Lu4Hf3O12 [P-1, triclinic], (001) surface plane, 12.4 Å thin film
functional: DFT-HSE06
calculated band gap: 4.75 eV

CdGeTeO6 [P312], (11-20) surface, 7.6 Å film
functional: HISS
calculated band gap: 3.20 eV

Mn2FeGa, slab model of the (110) surface, ~8 Å thick, outermost Ga replaced by Al
functional: DFT-r2SCAN
calculated band gap: 0.00 eV

NaClF2 [R-3m, rhombohedral], (10-10) surface plane, 5.4 Å thin film
functional: DFT-PBEsol
calculated band gap: 1.89 eV

Co8Al [I4/mmm]
functional: DFT-PBEsol
calculated band gap: 0.00 eV

VNbO4 [C2/m, monoclinic], (110) surface plane, 11.0 Å thin film
functional: DFT-HSE06
calculated band gap: 2.74 eV

ordered TiBr2.5I0.5 [Amm2, orthorhombic]
functional: DFT-r2SCAN
calculated band gap: 0.43 eV

Pu [Fddd], (010) surface, 4.1 Å film
functional: DFT-PBEsol
calculated band gap: 0.00 eV
measured: bulk Pu (γ, orthorhombic, Fddd): band gap = 0 eV (metallic, no gap)

ordered Ta0.25Nb0.75B [Pm-3m, cubic]
functional: DFT-HSE06
calculated band gap: 0.00 eV

AlIn2GaAs4 [P-42m, tetragonal]
functional: GW (G₀W₀@PBE)
calculated band gap: 0.88 eV

Cu2SnTe2S [Cc, monoclinic]
functional: DFT (LDA)
calculated band gap: 0.00 eV

Sr2Zn2HgAl [P-6m2, hexagonal]
functional: SG4
calculated band gap: 0.00 eV

Ba2Mg6Sn3 [P-62m, hexagonal], (10-10) surface plane, 15.1 Å thin film
functional: HISS
calculated band gap: 0.00 eV

Rb2Hg4ScAlTe8 [P222, orthorhombic]
functional: DD-RSH-CAM
calculated band gap: 2.21 eV

Y6Zn3Si2Ge [C2/m]
functional: r2SCAN+D3(BJ)
calculated band gap: 0.00 eV

PtOF2 [Pca21], sheet, 1 layer
functional: HSE06+D3
calculated band gap: 2.45 eV

Mg4La2PtPd [Amm2, orthorhombic]
functional: WC
calculated band gap: 0.00 eV

LaCoSi3 [I4mm, tetragonal], (100) surface plane, 8.3 Å thin film
functional: DFT (LDA)
calculated band gap: 0.00 eV

Ti2MoGe6 [C222, orthorhombic], (001) surface plane, 20.1 Å thin film
functional: HSE12
calculated band gap: 0.00 eV

Ag9Cu [P4/m, tetragonal], (101) surface plane, 10.1 Å thin film
functional: rev-vdW-DF2
calculated band gap: 0.00 eV

ordered MgZr0.5Ti0.5 [P4mm, tetragonal], (110) surface plane, 4.2 Å thin film
functional: DFT-HSE06
calculated band gap: 0.00 eV

AuIn8Bi2, slab model of the (100) surface, thickness t ≈ 8 Å (ordered-cell indices), Ag substitution at the outermost In sites
functional: DFT-PBEsol
calculated band gap: 0.00 eV

Hf2GaN [R3m, rhombohedral], (11-20) surface plane, 9.5 Å thin film
functional: DFT-HSE06
calculated band gap: 0.00 eV

GaN, slab model of the (110) surface, ~8 Å thick, outermost Ga replaced by In
functional: DFT-HSE06
calculated band gap: 0.00 eV

RuCo4Si5 [P4/mmm]
functional: DFT-HSE06
calculated band gap: 0.00 eV

Ag12In3Au [Im-3m, cubic]
functional: SCAN+rVV10
calculated band gap: 0.00 eV

CoGa2Al6 [P-62m, hexagonal], (10-10) surface plane, 5.9 Å thin film
functional: HSE03
calculated band gap: 0.00 eV

CaAu4Cd2 [I4/mmm]
functional: DFT-HSE06
calculated band gap: 0.00 eV

ZrNiGe [P4/nmm, tetragonal]
functional: DFT-HSE06
calculated band gap: 0.00 eV

NbNi8, (100) film, about 11 Å thick ({110} on the underlying cubic axes), with Cu for the outermost Ni
functional: DFT-r2SCAN
calculated band gap: 0.00 eV

BaAg5Zn2 [Immm, orthorhombic], (010) surface plane, 7.6 Å thin film
functional: DFT-HSE06
calculated band gap: 0.00 eV

Fe2Co2Ni [I4mm], (110) surface, 5.2 Å film
functional: PBEsol+DMFT
calculated band gap: 0.00 eV